orthorhombic Ca4F4SeTe in Cmmm, No. 65, +3% biaxial strain in the (001) plane; optPBE-vdW; strain energy per atom: 9.342 meV per atom; half-trace of the in-plane stress tensor (compression negative): 2.707 GPa
La2PtAg in P4/mmm; DFT (r2SCAN); formation energy from the elements: -0.72 eV/atom